Calculated properties

Task: estimate the transition-state theory on r2SCAN+rVV10 result for one HCl molecule in borophosphosilicate glass (BPSG) with 3 B and 2 P atoms per 14 Si atoms (Si28B6P4O75 cell) (at one cell's bottleneck, in a ring of 7 Si, 2 B and 9 O atoms, centred 2.1 Å from the nearest atom of the undisturbed glass, closest contact H to O 1.95 Å) (remark: not checked against measurements; the glass is a bond-switching model; for the intact gas, which may also react with the glass; the top is approximate, as no saddle converged; uncertain by an order of magnitude or more; a real film may be far more permeable).
Answer: log10 permeability coefficient (mol m⁻¹ s⁻¹ Pa⁻¹) for that cell at 200 °C, dilute gas -21.1, log10 permeability coefficient (mol m⁻¹ s⁻¹ Pa⁻¹) for that cell at 400 °C, dilute gas -19.2 and log10 permeability coefficient (mol m⁻¹ s⁻¹ Pa⁻¹) for that cell at 900 °C, dilute gas -17.2

Q: What does LAK + Boltzmann transport give for D513 Ni2Al3(11-20) roughened by 0.5 monolayer of its own atoms on random lattice sites (mean of 2 samples, 135 Å² surface cell) (remark: the same calculation in r2SCAN missed its lab check on pure metals)?
A: The diffuse scattering fraction 1 - p (0 for specular scattering) is 0.857, the direction-averaged (ρ − ρ_bulk)·d per surface of a thick film is 27.07 μΩ cm nm, the dρ/d(1/t) per surface in the thick-film limit, J ∥ [0001] is 32.49 μΩ cm nm and the dρ/d(1/t) per surface in the thick-film limit, J ∥ [1-100] is 21.66 μΩ cm nm.

Task: estimate the PBEsol on HSE06 geometries result for v_Si in low quartz (silica) (charge -1, spin 1/2, about C1 symmetry, nucleus: Si with 4 O at 1.61 to 1.64 Å, 3.68 Å from the atom with the most spin) (remark: this charge is never the stable one).
Answer: Voronoi spin population of the atom 0.004 electrons

Q: What does PBE0-D3(BJ)//ωB97X-D3(BJ) give for gaseous Ga(NEt2) (name: (diethylamido)gallium)?
A: The IE_v is 7.63 eV.

Q: What does PBEsol + a wind-force scattering model give for the jump of one host Al atom into a neighboring Al vacancy in Al2Ti (Cmmm) (2.86 Å jump with fractional vector 0.5, -0.17, 0, from the 2d Al site to the 4j Al site, with the a axis shorter than b) (remark: the same calculation in r2SCAN missed its lab check; the scattering model may not suit this case; its sign is often wrong in transition metals)?
A: The electromigration wind-force coefficient K, Z*_wind × ρ, with j parallel to the jump vector (negative = force in the direction of electron flow) is -62 μΩ·cm.

Task: estimate the RPBE//rev-vdW-DF2 result for an adlayer of RuCp on Ru(0001) (1.59 nm² cell) (remark: not checked against measurements).
Answer: integral formation energy per adsorbate at 0.6 nm⁻², Ru(s)/CH4(g)/H2(g) references 6.16 eV, integral formation energy per adsorbate at 1.3 nm⁻², Ru(s)/CH4(g)/H2(g) references 6.22 eV, integral formation energy per adsorbate at 1.9 nm⁻², Ru(s)/CH4(g)/H2(g) references 6.46 eV, integral formation energy per adsorbate at 2.5 nm⁻², Ru(s)/CH4(g)/H2(g) references 6.44 eV, integral formation energy per adsorbate at 3.1 nm⁻², Ru(s)/CH4(g)/H2(g) references 6.71 eV and integral formation energy per adsorbate at 3.8 nm⁻², Ru(s)/CH4(g)/H2(g) references 6.88 eV

Task: estimate the LDA + Kubo-Greenwood on PBEsol geometries result for randomly placed Cu vacancies in CuAl (C2/m) (3.0 per 100 lattice sites, or 6% of the Cu sites, atoms at rest, averaged over directions) (remark: not checked against measurements).
Answer: residual electrical resistivity 7.8 μΩ·cm and ratio of residual resistivity ρ0 to defect content 2.6 μΩ cm per % of sites

Task: estimate the rev-vdW-DF2 result for the elementary step CH2CH* + * → CH2C* + H* on Co(0001) (remark: this method missed its lab check).
Answer: intrinsic activation energy of the surface step, from the adsorbed reactant 0.23 eV

Q: What does r2SCAN+rVV10 give for anatase TiO2 with 3 Ge for Ti in 8 formula units (one quasi-random cell, stress-free) (remark: this method missed its lab check; these methods wrongly put other TiO2 phases below rutile)?
A: The total energy with respect to the rutile phase is 82.0 meV per formula unit.

Q: What does RPBE//r2SCAN+rVV10 give for the reaction 1/2 F2(g) → F(surface) on (010) face of orthorhombic NiSi (Pnma, b shortest), initially bare, with fluorine adsorbed at an areal density of 14.2 atoms nm⁻² (1.13 nm² cell) (remark: not checked against measurements; a rebuilt layer, which a real surface needn't reach; the starting surface has a lower form)?
A: The mean energy change of the reaction on going from zero to this coverage is -3.64 eV and the avg. reaction energy, initial coverage 10.6 nm⁻², final coverage as stated is -3.54 eV.

Task: estimate the r2SCAN-D4//ωB97X-D3(BJ) result for the reactant complex of the gas-phase abstraction CuI + H → Cu + HI (doublet) (remark: not checked against measurements).
Answer: relative enthalpy ΔH at 298 K (isolated reactants taken as zero) -161.7 kJ/mol

Q: What does DFT-HSE06 give for an N atom (bonded to 1 H at 1.01 Å and 2 Si at 1.69 to 1.71 Å; 0.3 Å into the amorphous SiO2 from the interface) in a stack of nitrided SiO2 on Si0.75Ge0.25(110) strained to Si (remark: one small model of the interface)?
A: The net charge on N from ground-state IAO population analysis is -1.04 e.